Calculated properties

Ba3GeO(010) [Pnma] with a Ho(10-10) [P63/mmc] overlayer; r2SCAN+rVV10; minimum atom–atom distance between film and substrate: 2.11 angstrom; potential step due to the interface dipole: 1.73 eV